## Tl₂W₃Te₇I₆ (No. 157), (21-30)-oriented surface
r2SCAN+rVV10 results
remark: perhaps lowered by a distortion
surface formation energy: 0.2 J m⁻²

## PaCoGe (F-43m), (210) surface, no spin
r2SCAN results
remark: may be polar
surface formation energy: 1.6 J m⁻²

## WMo₂Tc₃Al (No. 129), (001)-oriented surface
r2SCAN results
surface formation energy: 2.6 J m⁻²

## K₅Te (No. 59), (021)-oriented surface
r2SCAN results
remark: perhaps lowered by a distortion
surface formation energy: 0.1 J m⁻²